DFT results

LDA predicts that InAlNSb [R3m] (-2% biaxial strain in the (0001) plane) (remark: doubtful) has an average Fermi velocity of 4.385 10⁵ m/s and a strain energy per atom of 6.400 meV/atom. LDA predicts that NbAlN2 [P-3m1, No. 164] (remark: doubtful) has an average Fermi velocity of 4.521 10⁵ m/s. PBE predicts that ZrN [P6_3/mmc, No. 194] (remark: doubtful) has an average Fermi velocity of 4.602 10⁵ m/s. optB88-vdW gives NiAs-type PtBi [P63/mmc] an average Fermi velocity of 8.149 10⁵ m/s, a Hill shear modulus of 28.22 GPa, an E_VRH of 77.29 GPa, a C11 of 126.8 GPa, a C12 of 86.02 GPa and a C13 of 71.82 GPa. AM05 gives IrRhAl [Pmmm, No. 47] an average Fermi velocity of 3.982 10⁵ m/s. r2SCAN gives NiAs-type MoN [P6_3/mmc, No. 194] (remark: doubtful) an average Fermi velocity of 3.434 10⁵ m/s. PBEsol gives ZnInAl [P4mm, No. 99] (remark: doubtful) an average Fermi velocity of 9.817 10⁵ m/s. PBE gives TiCoIrAl [Pmmm, No. 47] (+2% isotropic strain within the (010) plane) an average Fermi velocity of 3.878 10⁵ m/s and an average in-plane normal stress (+ tensile, − compressive) of 5.951 GPa.